Calculated properties

r2SCAN+rVV10 run on amorphous SiO2 surface with OSiMe3 and OH coverages of 2.1 and 2.1 nm⁻², respectively, etch step (*O)3Si(OSi(CH3)3) + HCl(g) → (*O)3SiCl + Si(CH3)3(OH)(g) (HCl replacing OSi(CH3)3), surface Si with pre-reaction bonds to O of 1.59, 1.61, 1.65 and 1.65 Å, of which the 1.59 Å one breaks, lateral cell area 1.45 nm² (remark: one patch of a glass that a learned potential made; one site of one small amorphous model) finished: zero-point energy correction to the adsorption energy prior to reaction = 0.05 eV, ΔZPE of reaction (isolated reactants to isolated products) = 0.04 eV
r2SCAN+rVV10 run on otherwise clean GaN(11-20) surface, reaction H2O(g) + Cl* → OH* + HCl(g) (exchange with a surface group; the molecule's H atom bonds to the surface group's Cl atom, and the rest of the molecule stays on the surface) at a surface Ga atom, with H bound to one N next to the site, in a cell of 1.14 nm² finished: ZPE correction to the pre-reaction adsorption energy = 0.11 eV, ΔZPE (separated reactants → separated products) = -0.04 eV
r2SCAN+rVV10 run on α-Al2O3(0001) hydroxylated to 15.3 bridging OH/nm², reaction O-H* + In(acac)3 → O-In(acac)2* + Hacac (first ligand exchange), slab area 1.37 nm² per cell finished: ZPE correction to the pre-reaction adsorption energy = 0.00 eV, ΔZPE (separated reactants → separated products) = 0.01 eV
r2SCAN+rVV10 run on amorphous InGaZnO4 with 6.9 OH per nm², etch step *Zn + *OH + HF(g) → *Zn-F + H2O(g) (HF turning OH into H2O, with its F going to Zn), 1.16 nm² cell (remark: one patch of a glass that a learned potential made; the surface is metastable, as it has a lower form) finished: ZPE correction to the adsorption energy before reaction = 0.04 eV, ΔZPE of reaction (separated reactants → separated products) = 0.01 eV